Computed values

Task: estimate the r2SCAN result for the Be3SiW2 (100) surface (Cmcm, no. 63).
Answer: surface energy γ 2.52 J/m²

Task: estimate the r2SCAN result for the O10RbV4 (001) surface (P21/m, no. 11).
Answer: surface energy γ 0.11 J/m²

Task: estimate the r2SCAN result for the GePt6Rh (311) surface (Fm-3m, no. 225).
Answer: surface energy γ 1.76 J/m²

Q: What does r2SCAN give for the Al6Fe2ScZr3 (10-11) surface (R3m, no. 160)?
A: The surface energy γ is 1.76 J/m².

Q: What does r2SCAN+rVV10 give for the LiCl·H2O (211) surface (Pmma, no. 51)?
A: The surface energy γ is 0.33 J/m².

Task: estimate the r2SCAN result for the (10-11) surface of Tm3AlO6 (R-3).
Answer: surface energy γ 1.58 J/m²

Task: estimate the r2SCAN result for the ordered W0.8Mo0.2 (118) surface (I4/mmm, no. 139).
Answer: surface energy γ 3.70 J/m²

Task: estimate the r2SCAN result for the BPt4Sm (0001) surface (P6/mmm, no. 191).
Answer: surface energy γ 1.59 J/m²